Calculated properties

At the DFT-r2SCAN level, the (104) face of tetragonal PrRh2Ge2 (I4/mmm, #139) shows a surface energy of 1.33 J/m². At the r2SCAN+rVV10 level, P4/mbm Hf3Si2(110) on R-3m RbPrSe2(10-14) shows a shortest distance across of 2.62 Å and an interface dipole of 1.52 eV. At the r2SCAN+rVV10 level, tetragonal Sr4P2O(001)/orthorhombic Si2CN4(100) shows a work of separation of 1.29 J/m², a shortest distance across of 2.27 Å and an interface dipole of -1.63 eV. According to r2SCAN+rVV10, antifluorite K2Te(110)/cubic CsCl(110) has a work of separation of 0.447 J/m², a shortest distance across of 3.29 Å and an interface dipole of 0.987 eV. At the r2SCAN with HSE06 band edges level, PdGe on SiGe(001) shows an electron barrier of 0.878 eV and a hole barrier of 0.156 eV. At the r2SCAN+rVV10 level, Fm-3m YB12(111) on Fd-3m HfMo2(111), fit 2 shows a work of separation of 8.36 J/m², a shortest distance across of 2.35 Å and a contact potential of 2.27 eV. At the r2SCAN+rVV10 with HSE06 band edges level, P63/mmc MoS2(0001) on R-3m Sb2Te3(0001) shows a valence offset (film less substrate) of -0.876 eV and a conduction offset (film less substrate) of 0.359 eV. At the r2SCAN+rVV10 level, Cmcm DyCl3(010) on P21/m Bi2In4S9(100) shows a work of separation of 0.165 J/m², a shortest distance across of 3.51 Å and an interface dipole of -0.359 eV. At the r2SCAN+rVV10 level, orthorhombic CaMnO3(010)/tetragonal WO3(001) shows a work of separation of 0.615 J/m², a shortest distance across of 1.95 Å and an interface dipole of 0.288 eV. According to r2SCAN+rVV10 with HSE06 band edges, a film of orthorhombic ScGe(001) on wurtzite-derived Zn2PN3(100) (remark: this method failed a lab check: a barrier's change between two metals on one substrate) has an electron barrier of 2.11 eV and a hole barrier of 2.10 eV. According to r2SCAN+rVV10, cubic CdTe(110)/antifluorite Na2O(110), lattice match 2 has a work of separation of 0.544 J/m², a shortest distance across of 2.15 Å and an interface dipole of 1.61 eV. At the r2SCAN+rVV10 level, bcc Na(110)/C40 TaGe2(10-10) shows a work of separation of 1.46 J/m², a shortest distance across of 2.84 Å and a contact potential of -1.77 eV. According to HSE06+SOC, the In0.125Ga0.875As/In0.75Al0.25As0.3125P0.6875 heterojunction, (001) orientation, at the in-plane lattice constant of InP has an electron barrier from the first layer into the second of 0.370 eV, a hole barrier from the first layer into the second of 0.520 eV, a theoretical first layer's gap of 0.616 eV and a theoretical second layer's gap of 1.51 eV. According to r2SCAN+rVV10, hexagonal Ba4Ta2O9(0001)/hexagonal AlN(0001)A has a work of separation of 1.77 J/m², a shortest distance across of 1.87 Å and an interface dipole of -3.28 eV. According to HSE06+SOC, the GaAs0.25Sb0.75/In0.3125Al0.125Ga0.5625As0.5Sb0.5 heterojunction, (001) orientation, at the in-plane lattice constant of GaSb has an electron barrier from the first layer into the second of -0.0755 eV, a hole barrier from the first layer into the second of 0.181 eV, a theoretical first layer's gap of 0.325 eV and a theoretical second layer's gap of 0.431 eV. At the r2SCAN+rVV10 with HSE06 band edges level, tetragonal Ba4As2O(001) grown on orthorhombic Si2CN4(100) shows a valence offset (film less substrate) of 2.85 eV and a conduction offset (film less substrate) of -1.79 eV.